trigonal C4Si2Ta3Ti3 [P3m1, No. 156], neutral point defect V_{C} (site 3 of 4), 48 atoms per supercell, pure elements as reference / DFT (PBE) (remark: doubtful) / formation energy 2.04 eV
Zr4Co7Si6 [Im-3m], neutral Zr vacancy, 34-atom cell, from the pure elements / r2SCAN meta-GGA / formation energy 4.11 eV
monoclinic Na2PS3 [C2/m, No. 12], neutral point defect P_{i}, 36 atoms per supercell, pure elements as reference / PET-OMat-S (machine-learned potential) / formation energy 3.30 eV
rhombohedral intermetallic NiFe [R-3m, No. 166], neutral point defect V_{Fe}, 32-atom host supercell, Ni-rich regime / PET-OMat-S (machine-learned potential) / formation energy 1.55 eV
rhenium molybdenum tungsten sulfide ReMoW2S8, neutral point defect S_{W} in a sheet, 36 atoms per supercell, pure elements as reference / MACE-MPA-0 (machine-learned potential) / formation energy 4.61 eV
InGaSSe [P-3m1], neutral In-on-Ga antisite, 32-atom cell, from the pure elements / PBE+D3(BJ) / formation energy 0.07 eV
monoclinic ordered Ge0.5Si2.5N4 [Pm, No. 6], neutral point defect V_{Si} (site 4 of 5), 28 atoms per supercell, pure elements as reference / DFT (PBE) / formation energy 11.09 eV
BSbO4 [I-4], neutral Li interstitial, 24-atom cell, from the pure elements / r2SCAN meta-GGA / formation energy -2.76 eV
sulvanite-type Cu3Se4V, neutral point defect Se_{i}, 32 atoms per supercell, pure elements as reference / DFT (PBEsol) / formation energy 2.01 eV
YScN2 [C2/m], neutral N vacancy (next to 2 Sc and 4 Y), 32-atom cell, from the pure elements / MACE-MPA-0 (machine-learned potential) / formation energy 2.95 eV
orthorhombic AsPRu [Pmn2_1, No. 31], neutral point defect As_{Ru}, 24 atoms per supercell, pure elements as reference / PET-MAD-S 1.6 (machine-learned potential) / formation energy 3.62 eV
orthorhombic sodium copper selenide NaCuSe [Cmme, No. 67], neutral point defect Se_{i}, 24-atom supercell at +0.8% equibiaxial strain parallel to (110), pure elements as reservoirs / DFT (PBEsol) (remark: doubtful: it includes the strain energy of another functional's geometry) / formation energy 0.80 eV
PbFCl-type BaBrF, neutral point defect Br_{i}, 24 atoms per supercell, pure elements as reference / DFT (PBEsol) / formation energy 2.24 eV
2H-Se2W, neutral point defect W_{Se}, 24-atom host supercell, Se-rich regime / PET-OMat-S (machine-learned potential) (remark: doubtful: it includes the strain energy of another functional's geometry) / formation energy 6.86 eV
rhombohedral magnesium zinc oxide MgZn2O3 [R3, No. 146], neutral point defect V_{Mg} (site 1 of 2), 24 atoms per supercell, pure elements as reference / MACE-MPA-0+D3(BJ) (machine-learned potential) / formation energy 7.74 eV
monoclinic Ga3In3P2Sb4 [P2, No. 3], neutral point defect V_{P} (site 2 of 2), 24 atoms per supercell, pure elements as reference / DFT (PBE) (remark: doubtful) / formation energy 1.53 eV